Computed values

formula  symmetry  case  functional  remark  result
sapphire (Al2O3)  -  Co_i defect, charge +2, spin 3/2, about Ci symmetry, nucleus: O with 4 Al at 1.90 to 2.09 Å and 1 Co at 1.98 Å, 1.98 Å from the atom with the most spin, mean of 2 alike  PBEsol on HSE06 geometries  -  ¹⁷O isotropic hyperfine coupling constant -14.1 MHz; ¹⁷O anisotropic hfi parameter (A∥ − a)/2 -4.35 MHz; ¹⁷O quadrupolar coupling constant C_Q 1.85 MHz; spin-up minus spin-down electron count in the atom's Voronoi cell 0.089 electrons
the product complex of the gas-phase protolysis Ru(CH3)Cp(CO)2 + HCl → Ru(CH3)Cl(CO)2 + CpH  -  singlet  PBE0-D3(BJ)//ωB97X-D3(BJ)  not checked against measurements  relative enthalpy at 298 K (vs. separated reactants) 36.3 kJ/mol
bare Rh(111)  -  ordered monolayer of the phosphonic acid C4H11O3P (R-PO(OH)2 → RPO3H* + ½ H2, R = butyl), 3.22 molecules per nm², 1 per cell  r2SCAN+rVV10 on rev-vdW-DF2 geometries  not checked against measurements  reaction energy per molecule relative to the uncoated surface and gas-phase molecules (negative = favorable) -2.05 eV; work function of the surface without the monolayer 5.25 eV
amorphous In-Ga-O with In:Ga = 1:5  -  Ga atom (with a share of the trapped electrons; neighbours O at 1.91, 1.92, 1.99 and 2.01 Å; nearest metal Ga at 2.80 Å; 1.83 Å from the defect) at an O vacancy holding one H (charge -1; as H on metal; the missing O was bonded to 4 Ga; nearest metals Ga at 1.4 Å, Ga at 1.8 Å, Ga at 2.3 Å, Ga at 2.5 Å and Ga at 3.3 Å)  r²SCAN  such values missed their lab check; a learned potential made the glass; it may ionize in a larger cell; metals trap two of the electrons, and in HSE06 such forms are almost never as stable as charge +1  nuclear quadrupole coupling constant C_Q of ⁷¹Ga 17.5 MHz; asymmetry parameter of the nuclear quadrupole interaction 0.48
BiSbTe3  P2/m  Rh on Bi's site, an ordered alloy  r2SCAN+rVV10 with HSE06 band edges  this method missed its lab check  stable dopant charge state q (the only one) 0.00 e
combined attack of H3PO4 and H3O⁺ on a Si(OH)F2-OSiH3 cluster representing SiO2 with Si–O bond rupture in aqueous medium  -  associative mechanism, 3 additional explicit waters, preformed etchant complex at 1 mol/L  r2SCAN-D4/SMD//B3LYP-D4  this method missed its lab check  free energy of the pre-reaction complex with respect to the isolated reactants at 25 °C 25.0 kJ/mol; Gibbs energy of activation Δ‡G for TS1 measured from the isolated reactants (formation of the Si-O bond, 25 °C) 44.0 kJ/mol; ΔG for forming the first intermediate, an adduct, from the separate reactants at 25 °C 33.3 kJ/mol; Gibbs free energy of the second transition state (H transfer) relative to the separated reactants at 25 °C 59.2 kJ/mol; ΔG(IM2) relative to isolated reactants (adduct, T = 25 °C) 58.5 kJ/mol; G_rel of the 3rd TS (Si-O bond-breaking step, T = 25 °C, zero at isolated reactants) 63.3 kJ/mol
amorphous In-Ga-Zn-O (In:Ga:Zn = 1:2:1)  -  O atom (bonded to 3 Ga and 1 Zn at 1.86 to 2.24 Å), undefected host, quenched structure no. 7  r²SCAN  such values missed their lab check; a learned potential made the glass  ¹⁷O NMR quadrupolar coupling parameter C_Q 3.41 MHz; asymmetry parameter of the nuclear quadrupole interaction 0.22
monoclinic HfO2  -  V_O–Al_Hf, O site, CN = 3 (Hf), d_avg = 2.08 Å, M = 1 μB (q = 0), 0 μB (q = -1), metastable at q = -1  r2SCAN + one-dimensional multiphonon theory with HSE06 coupling  such values missed their lab check badly, and real capture can be far faster  σ_n (direct multiphonon, 300 K, q = 0) 1.3e-15 cm²
breaking of the silicon-silicon bond in Si(SiH3)(OH)2-SiH3 (a molecular model of silicon) by the OH⁻ ion in water  -  plus 6 explicit H2O, etchant conc. 1 M, proceeding associatively  r2SCAN-D4/SMD//B3LYP-D4  this method missed its lab check  G_rel of the product complex (25 °C, reference: infinitely separated reactants) -133.6 kJ/mol
cleavage of cyclo[C(CH3)(SiH3)CHCHCHCH]* to cyclo[C(CH3)(SiH2)CHCHCHCH]* + H* on HfSi(210), Si termination, with axis lengths b < c < a  -  -  r2SCAN+rVV10//rev-vdW-DF2  not checked against measurements  ΔE_rxn (species adsorbed separately) 0.14 eV
clean Ru(0001) surface  -  surface Ru atom (bonded to 9 Ru, and to C of the adsorbate; level with the adsorbate-free surface's top heavy atom) beside the adsorbed product of the step Ru(EtCp)2 → Ru(EtCp)* + EtCp*, coverage 0.99 × 10¹⁴ cm⁻²  r2SCAN on r2SCAN+rVV10 geometries  the product may have lower forms  ground-state Bader charge of Ru 0.10 e; Bader charge on Ru in the core-hole state, including the charge of the hole -0.21 e
P42/nmc tetragonal ZrO2:(Y,H), Y on 3.12% of cation sites, H on 1.56% of anion sites  -  zero stress, one Zr31YO63H special quasirandom structure (SQS)  r2SCAN+rVV10  -  ECN(Y) 7.6; mean interatomic distance from Y to its bonded neighbors 2.272 Å; ECN(Zr) 6.7; mean interatomic distance from Zr to its bonded neighbors 2.155 Å; ECN(O) 3.4; mean interatomic distance from O to its bonded neighbors 2.158 Å
amorphous In-Ga-Zn oxide (In:Ga:Zn = 2:1:1)  -  O atom (bonded to 3 In and 1 Zn; 3.49 Å from the defect) at interstitial H (charge -1; as a hydroxyl; nearest metals Zn at 2.4 Å, Zn at 2.4 Å, Ga at 2.8 Å, In at 2.9 Å and Ga at 3.0 Å)  HSE06 on r2SCAN geometries  such values missed their lab check; a learned potential made the glass; it may ionize in a larger cell; metals trap two of the electrons, and in HSE06 such forms are almost never as stable as charge +1  ¹⁷O NMR quadrupolar coupling parameter C_Q -0.91 MHz
clean AlN(10-10) surface  -  reacted HfCp(NMe2)3 (split into C9H17HfN2 (on Al and N) and C2H6N (on Al)), coverage 0.59 × 10¹⁴ cm⁻²  r2SCAN on r2SCAN+rVV10 geometries  other products may be lower  ΔE_vac relative to the adsorbate-free surface -0.75 eV
YAG (Y3Al5O12)  -  Cu_Al defect, 16a site, 6-fold coordinated by O, average neighbour distance 1.92 Å, at the chemical potentials giving the lowest formation energy, μ_Cu = -0.47 eV and μ_Al = -6.85 eV referenced to the elements  r2SCAN with HSE06 band edges  not checked against measurements  energy of formation for net charge +2 with the electron chemical potential at the VBM -0.58 eV; energy of formation for net charge +1 with the electron chemical potential at the VBM -0.01 eV; energy of formation for net charge 0 with the electron chemical potential at the VBM 0.98 eV; energy of formation for net charge -1 with the electron chemical potential at the VBM 4.02 eV; energy of formation for net charge -2 with the electron chemical potential at the VBM 9.11 eV; formation energy (E_F = E_g/2) 0.89 eV
thermal Ir ALD on Ir(111) (Ir(hfac)(CO)2/purge/H2O2/purge)  -  doses: 10 Pa for 2 s then 100 Pa for 10 s, with 5 s purges, hfac: hexafluoroacetylacetonate  a mean-field microkinetic model on rev-vdW-DF2 (worse than guessing on published processes)  this model missed its lab check; the model has no sink for the precursor's carbon, so any that stays limits growth; no growth of Ir, with solid C favoured; that may be false, as this functional puts deposition too far uphill  net number of Ir atoms deposited per unit area per cycle at 100 °C 0.00 atoms/nm²
GaN  -  In_Ga–Fe_Ga, charge 0, spin 5/2, about Cs symmetry, nucleus: Ga with 4 N at 1.94 to 1.96 Å, 3.19 Å from the atom with the most spin, mean of 2 alike  r2SCAN on HSE06 geometries  -  spin-up minus spin-down electron count in the atom's Voronoi cell 0.011 electrons
Ge-Ge bond breaking by HF in aqueous germanium etching (cluster model Ge(GeH3)(OH)2-GeH3)  -  no further explicit waters, etchant at 1 mol/L, an alternative to the lowest path found, dissociative path  LC-ωPBE-D3(BJ)/SMD//B3LYP-D4  this method missed its lab check; ωB97M-V's barriers for Ge and SiGe are far above those from measured etch rates  Gibbs energy of activation at 25 °C taken as the largest increase from the reactants or any preceding minimum 194.6 kJ/mol
Al diffusion along the Σ11 (332)[1-10] symmetric tilt grain boundary in fcc Cu  -  -  r²SCAN  this method missed its lab check  diffusion barrier of the Al_CuV_Cu pair along [1-10] 0.71 eV; diffusion barrier of the Al_CuV_Cu pair along [11-3] 1.14 eV; aluminum interstitial or interstitialcy migration barrier in the [1-10] direction 0.70 eV
amorphous In-Ga-Zn-O (In:Ga:Zn = 1:1:2)  -  Ga atom (bonded to 5 O; 3.32 Å from the defect) at an O vacancy (charge +2; the missing O was bonded to 4 In; nearest metals In at 2.3 Å, In at 2.4 Å, In at 2.4 Å, Zn at 2.8 Å and In at 3.3 Å)  LAK on r2SCAN geometries  such values missed their lab check; a learned potential made the glass; includes a lasting rearrangement of the glass  nuclear quadrupole coupling constant C_Q of ⁷¹Ga 16.8 MHz
Ni  Fm-3m  close-packed ledge of type A, with a fourfold microfacet, on (111)-oriented surfaces, obtained from the unreconstructed stepped (112) surface with single-layer steps and 5.7 Å terraces  LDA on rescaled PBEsol geometries  such dipoles came out smaller than the few measured ones  electric dipole moment of one repeat length of step (positive for work function change ΔΦ < 0) 0.121 D
beta-Si3N4 (10-10) (clean surface)  -  reacted AlMe3 (split into CH3Al (on N) and 2 × CH3 (on Si)), coverage 0.76 × 10¹⁴ cm⁻²  r2SCAN on r2SCAN+rVV10 geometries  other products may be lower  ΔE_vac relative to the adsorbate-free surface -0.79 eV
PtAl2  Fm-3m  C1 (fluorite) structure, hydrostatic pressure held at 8 GPa, pulled along [100] with the remaining stresses relaxed to that hydrostatic state, stress and strain zeroed after pressurization  r²SCAN  past the first instability in r2SCAN  ρv² of the slowest elastic wave at 10% elongation -21.2 GPa; ρv² of the slowest elastic wave at 12.5% elongation -35.7 GPa; ρv² of the slowest elastic wave at 20% elongation -55.5 GPa; ρv² of the slowest elastic wave at 32.5% elongation -101.4 GPa; ρv² of the slowest elastic wave at 50% elongation -33.8 GPa
cubic Y2O3  -  O_i–Zr_Y, charge -1, C1 symmetry, local vibrational mode: the 2nd highest of 3  r²SCAN  its lab check passed, but had no case like this; may lie within the host's longitudinal optical band  harmonic ¹⁶O → ¹⁸O isotope shift for the defect O atom -4.2 cm-1; Δω_harm (¹⁶O → ¹⁸O, one O at 2.50 Å from the defect O) -4.3 cm-1
amorphous Ga-Zn-O with Ga:Zn = 2:1  -  O atom (bonded to 2 Ga and 1 Zn; 2.92 Å from the defect) at an O vacancy with one H 3.5 Å away (charge -1; as H on metal; the missing O was bonded to 2 Ga and 1 Zn; the metals nearest to the vacant site are Ga at 1.3 Å, Ga at 1.8 Å, Zn at 2.1 Å, Ga at 3.2 Å and Ga at 3.5 Å)  HSE06 on r2SCAN geometries  such values missed their lab check; a learned potential made the glass; metals trap two of the electrons  ¹⁷O NMR quadrupolar coupling parameter C_Q 5.27 MHz
C on Si's site near the interface of SiO2 on the polar faces of 4H-SiC  -  1.3 Å into the amorphous SiO2 from interface 2, the C face, (000-1), of 4H-SiC against SiO2, at a site bonded to 4 O  r²SCAN  one site in one model; shallow levels aren't counted; includes a wider rearrangement of the stack; involves a charge that breaks a bond of the interface's own  thermodynamically stable charge state with E_F at the 4H-SiC valence band maximum 0.00 e; equilibrium defect charge with E_F aligned to the bottom of the conduction band of 4H-SiC -2 e
wurtzite-type AlN(0001) layer contacted on both sides by grounded MoSi2(110) electrodes  -  8 cation planes thick, tetragonal MoSi2 strained to fit the film, abrupt single-domain model, polarized from bottom to top, with one N vacancy in the outermost layer at the bottom interface, one per 75 Å², neutral cell, planes counted from the interface that the polarization points away from  r2SCAN+rVV10  not checked against measurements; an electrode reconstructed  layer-resolved defect-induced band shift vs. E_F (cation layer 7) -0.03 eV; layer-resolved defect-induced band shift vs. E_F (cation layer 8) 0.00 eV
hydroxylated α-cristobalite SiO2(101) (single silanols, 4.9 OH/nm²)  -  band of the O-H stretch of weakly hydrogen-bonded OH bonded to Si (one mode per cell) at the reacting site after the step O-Mo(NMe2)3* → O-MoH(NMe2)2* + MeN=CH2 (earlier: Mo(NMe2)4 binds at O-H and loses NMe2 as HNMe2), cell covering 1.6 square nanometres  PBEsol  not checked against measurements; the product may have lower forms  IR band intensity per simulation cell (electric field along the surface normal) 180 km/mol
Mo  Im-3m  ordered alloy with P on 1 of 16 Mo sites, neutral Mo15P cell of symmetry Pm-3m, in tension along [100], other stresses relaxed  r²SCAN  -  volumetric strain at a tensile strain of 15% 4.4 %
the reaction Ni(iPr-dad)2* → Ni(CH3CH(CH3)NCHCHNC(CH3)CH3)(iPr-dad)* + H* on Ni/Si-terminated NiSi(111) precovered with 2.6 H per nm²  -  1.54 nm² cell, iPr-dad: 1,4-diisopropyl-1,4-diazabutadiene  harmonic transition-state theory on optB88-vdW//rev-vdW-DF2  the same calculation in rev-vdW-DF2 missed its lab check on clean surfaces' barriers; may be too fast, as any rise to the separated fragments isn't counted  log10 k_f(200 °C) in s⁻¹ 8.9; log10 k_f(300 °C) in s⁻¹ 9.6; log10 k_f(400 °C) in s⁻¹ 10.0
wz-GaN:Mg,Ta with 8.33% Mg and 4.17% Ta as percentages of all cation sites  -  fully relaxed, one Ga42Mg4Ta2N48 SQS, lowest unconstrained polarization switching pathway found for 48 f.u.  HSE06 on r2SCAN+rVV10 geometries  -  theoretical electronic band gap (at the transition state) 2.81 eV
oxygen interstitial near the heterointerface of an amorphous HfO2 film on amorphous Al2O3  -  3.1 Å into the amorphous HfO2 layer from interface #1, charge-+2 geometry bonded to 2 Hf + 1 O, charge--2 geometry bonded to 3 Hf, E_F at a-HfO2 VBM, against the O2 molecule  HISS  one site in one model; includes a wider rearrangement of the stack; the defect moves or rebonds away from this site; not converged with the cell's size; not checked against measurements  defect formation energy in charge state 0 0.66 eV; defect formation energy in charge state -1 3.12 eV